Computed values

Q: What does r2SCAN+rVV10 give for CaSc₂Te₄ (P2/m)?
A: The electron density of states mass is 0.74 m_e, the effective density of conduction states at 300 K is 1.6e+19 per cm³, the distance to the next conduction band is 0.13 eV, the hole mass is 0.34 m_e, the hole density of states mass is 0.42 m_e and the effective density of valence states at 300 K is 6.9e+18 per cm³.

Task: estimate the r2SCAN+rVV10 result for AuBi₂ (Fm3̄m) (remark: metallic, and in good metals electrons carry most of the heat).
Answer: bulk over shear modulus 13.1, longitudinal sound speed 2.64 km/s, transverse sound speed 0.69 km/s, mean sound speed 0.79 km/s, Debye temperature 77 K and minimum lattice thermal conductivity 0.24 W/(m K)